r²SCAN+rVV10 run on Ga2NiTe4 in P1 finished: field gradient Vzz (Ni) = 5.81 ×10²¹ V/m², field gradient's asymmetry (Ni) = 0.61, quadrupole coupling size (Ni) = 22.8 MHz, highest NQR line (Ni) = 12.1 MHz
r2SCAN run on Al3Cu2Pd2 in R-3m finished: interband ε2 (0.5 eV) = 29, interband ε2 (0.75 eV) = 11, interband ε2 (1 eV) = 5.7, interband ε2 (1.25 eV) = 4.1, interband ε2 (1.5 eV) = 3.1, interband ε2 (2 eV) = 2.4